formula & space group & case & method & remark & core-level Te 3d binding-energy shift (relative to the perfect crystal) [eV] & initial-state part of the Te 3d shift (relative to the perfect crystal) [eV] & final-state (screening) part of the Te 3d shift (relative to the perfect crystal) [eV] \\
\hline
zinc-blende CdTe & F-43m & Sb on Cd's site, charge +1, atom: Te with 3 Cd at 2.89 Å and 1 Sb at 2.97 Å, 3.0 Å from the defect & r²SCAN ΔSCF & such values missed their lab check, which had only other elements & 0.32 & 0.60 & -0.28 \\